compound	symmetry	theory	remark	result
ordered Hf0.5Zr0.5GeSb	P4mm	DFT-r2SCAN	metallic, and in good metals electrons carry most of the heat	κe (Wiedemann–Franz, 300 K) 33 W m⁻¹ K⁻¹; B/G 1.34; longitudinal sound velocity 4.95 km s⁻¹; S-wave velocity VS 3.03 km s⁻¹; Debye velocity 3.34 km s⁻¹; θ_Debye 361 K; theoretical minimum κL 0.81 W m⁻¹ K⁻¹
Mg2RuGe	P63/mmc	DFT-r2SCAN	metallic, and in good metals electrons carry most of the heat	Wiedemann–Franz estimate of the electron thermal conductivity in PBEsol at 300 K 24 W m⁻¹ K⁻¹; B/G 1.93; longitudinal sound velocity 5.57 km s⁻¹; S-wave velocity VS 3.08 km s⁻¹; Debye velocity 3.43 km s⁻¹; θ_Debye 394 K; theoretical minimum κL 0.97 W m⁻¹ K⁻¹
CsCl-type SmRh	-	DFT-r2SCAN	metallic, and in good metals electrons carry most of the heat	κe (Wiedemann–Franz, 300 K) 50 W m⁻¹ K⁻¹; B/G 4.65; longitudinal sound velocity 3.76 km s⁻¹; S-wave velocity VS 1.54 km s⁻¹; Debye velocity 1.74 km s⁻¹; θ_Debye 188 K; theoretical minimum κL 0.50 W m⁻¹ K⁻¹
Zr3N2 (zirconium nitride)	R-3c	DFT-r2SCAN	metallic, and in good metals electrons carry most of the heat	κe (Wiedemann–Franz, 300 K) 17 W m⁻¹ K⁻¹; B/G 1.69; longitudinal sound velocity 7.30 km s⁻¹; S-wave velocity VS 4.19 km s⁻¹; Debye velocity 4.66 km s⁻¹; θ_Debye 569 K; theoretical minimum κL 1.5 W m⁻¹ K⁻¹